Crystal, Case, Functional, Remark, E_ads (negative for stable adsorption) [eV]
SiH₄ adsorbate on Si–H-functionalized α-cristobalite SiO₂(101) (Si–H: 4.9 nm⁻²), "coverage 0.61 × 10¹⁴ cm⁻², molecular state", HSE06-D3//r2SCAN+rVV10, not checked against measurements, -0.24
MeOH adsorbed on amorphous Al2O3 with 7.2 F per nm², "coverage 0.90 × 10¹⁴ cm⁻², molecular state", RPBE-D3//r2SCAN+rVV10, "not checked against measurements; one small patch, and a learned potential made the glass; the surface is metastable, as it has a lower form", -1.34